According to r2SCAN, the calcium nickel arsenide Ca₃Ni₂As₄ [C2/m] has a maximum ρλ over the transport axes of 81.4 ×10⁻¹⁶ Ω m².
At the r2SCAN+rVV10 level, ZrP₂Se [Pm] shows a maximum ρλ over the transport axes of 825 ×10⁻¹⁶ Ω m².
According to r2SCAN, intermetallic Sr₂Au₃Zn₆ [P6̄2m] has a maximum ρλ over the transport axes of 19.1 ×10⁻¹⁶ Ω m².
At the r2SCAN level, intermetallic V₂MoSn [P4/mmm] shows a maximum ρλ over the transport axes of 15.8 ×10⁻¹⁶ Ω m² and a current spin polarisation P of -10 %.